DFT results

r²SCAN gives a nearest-neighbor As$_{N}$–As$_{N}$ pair in α-GaN (defect charge of +2) (remark: such values missed their lab check, which had only other elements) a ΔE$_B$(Ga 2p) w.r.t. perfect bulk (initial-state approx., 1 atom, 2.0 Å from defect center) of 1.87 eV, an initial-state Ga 2p core-level binding-energy shift relative to the perfect crystal, averaged over 4 atoms 2.8 Å from the defect center of 0.95 eV and an initial-state Ga 2p core-level binding-energy shift relative to the perfect crystal, averaged over 2 atoms 3.6 Å from the defect center of 1.33 eV. r²SCAN gives S on O's site next to a vacancy of O in β-Ga2O3 (space group C2/m) (charge +2, on the O site with 4 Ga at 1.87 to 2.07 Å and the O site with 3 Ga at 1.84 to 1.94 Å) (remark: such values missed their lab check, which had only other elements) a ΔE$_B$(Ga 2p) w.r.t. perfect bulk (initial-state approx., 1 atom, 1.8 Å from defect center) of 1.23 eV, a ΔE$_B$(Ga 2p) w.r.t. perfect bulk (initial-state approx., 1 atom, 2.7 Å from defect center) of 0.99 eV, a ΔE$_B$(Ga 2p) w.r.t. perfect bulk (initial-state approx., 1 atom, 2.8 Å from defect center) of 0.78 eV, an initial-state ΔE$_B$(Ga 2p), defective minus perfect crystal, for a single atom 2.9 Å from the defect centre (lower signed value of 2 site types there) of 0.55 eV, a Ga 2p BE shift vs. defect-free bulk in the initial-state approximation (single atom 2.9 Å from the defect centre, higher-valued of 2 environments at this distance) of 0.86 eV and an initial-state ΔE$_B$(Ga 2p), defective minus perfect crystal, for a single atom 3.4 Å from the defect centre (lower signed value of 2 site types there) of 0.88 eV.